{"formula": "Mg2RuIn", "sg": "P63/mmc", "xc": "rMS-RPBEl", "theoretical Eg [eV]": 0.00}